| compound | system | functional | remark | result |
|---|---|---|---|---|
| OH-terminated amorphous Al<sub>2</sub>O<sub>3</sub> (7.2 OH nm⁻²) | MoOF4 adsorbed on a full inhibitor layer of (dimethylamino)trimethylsilane (bound by SiMe3(NMe2) + H* → SiC3H9* + C2H7N; 2.7 per nm²), lateral cell area 1.11 nm², under 10 Pa of gas | transition-state theory on HSE06-D3(BJ)//r2SCAN+rVV10 | not checked against measurements; one patch of a glass that a learned potential made; the slab has a lower form; with estimated vibrations | log10 of the equilibrium fractional coverage by the intact molecule, ignoring reactions (400 °C) -7.9 |
| otherwise H-passivated Si(001)-2×1 surface | reaction SiHCl3(g) → SiCl3* + H* (dissociative adsorption; SiCl3 goes to the Si atom and H to the Ge atom) at the two atoms of one dimer (bare Si and bare Ge), A = 2.36 nm² per surface cell | transition-state theory on rev-vdW-DF2//r2SCAN+rVV10 | r2SCAN+rVV10 missed its lab check on barriers | log10 of the rate of crossing the barrier in s⁻¹ (from the gas at 1 Torr, per free site, 400 °C) -1.4; log10 of the rate of crossing the barrier in s⁻¹ (from the gas at 1 Torr, per free site, 600 °C) -0.8; log10 of the rate of crossing the barrier in s⁻¹ (from the gas at 1 Torr, per free site, 800 °C) -0.3; log10 of the rate of crossing the barrier in s⁻¹ (from the gas at 1 Torr, per free site, 1000 °C) 0.0; log10 of the rate constant of crossing the barrier in s⁻¹ (from the adsorbed state, 400 °C) 7.0; log10 of the rate constant of crossing the barrier in s⁻¹ (from the adsorbed state, 600 °C) 8.1 |